Q: What does r2SCAN+rVV10 give for the etch step (*N)2(*NH)Si(SH) + H2O(g) → (*N)2(*NH)Si(OH) + H2S(g) (H2O replacing SH) on β-Si3N4(0001) with 6.0 NH2 and 6.0 NH per nm² (1.50 nm² cell) (remark: this method missed its lab check on barriers; a higher saddle may lie on the way)?
A: The forward barrier from the adsorbed state is 1.78 eV, the ETS (relative to separated reactants) is 1.36 eV and the backward barrier from the surface-bound products is 2.39 eV.

Task: estimate the rev-vdW-DF2//r2SCAN+rVV10 result for the etch step HBr(g) → Br (on 1 In) + H (on 1 As) (HBr splitting its H-Br bond, starting over In and As) on clean InAs(110) (surface unit cell of 1.57 nm²) (remark: not checked against measurements).
Answer: activation energy Ea, referenced to the adsorbed state 0.21 eV, ETS relative to the separated reactants -0.10 eV, Eb,rev 1.14 eV and largest cumulative energy rise between any state and a later one on the reaction pathway 0.21 eV

Q: What does RPBE//r2SCAN+rVV10 give for the reaction SiH2* → SiH* + H* (decomposition of an adsorbed fragment; the group's H moves to a surface Ge atom that is bonded to its site) bridging neighbouring atoms of two dimers in one row (Ge and Sn) on clean Ge(001)-(2×1) apart from the reaction site (surface cell area 2.56 nm²) (remark: r2SCAN+rVV10 missed its lab check on barriers; the surface rearranged as it relaxed)?
A: The E_act, measured from the start of the reaction coordinate is 0.85 eV.

Q: What does rev-vdW-DF2//r2SCAN+rVV10 give for the etch step F2(g) → F (on a further Si) + F (on the site's own Si and its neighbour Si), with the surface's Si-Si parted (the first reaction of F2 near the Si-O back bond of (*O)(*Si)(*SiF)SiF; O inserted in one of its back bonds) on Si(100)-(2×1) slab fully F-capped at the dimers, one F per dimer atom (surface unit cell of 1.18 nm²) (remark: r2SCAN+rVV10 missed its lab check on barriers; another bond may react more easily)?
A: The activation energy Ea, referenced to the adsorbed state is 0.00 eV, the ETS relative to the separated reactants is -0.11 eV, the Eb,rev is 6.39 eV and the largest cumulative energy rise between any state and a later one on the reaction pathway is 0.00 eV.